Simulation summary

Task: estimate the r2SCAN result for a (112̄0) slab of TaCrGaC (P3̄m1) (7.5 Å thick film) (remark: doubtful).
Answer: DOS near EF (about ±0.2 eV) 0.543 states/eV per atom

Q: What does HSE06+D3(BJ) give for In₆Ga₂TeSe₅S₂ (Cm)?
A: The calculated Eg is 1.0 eV.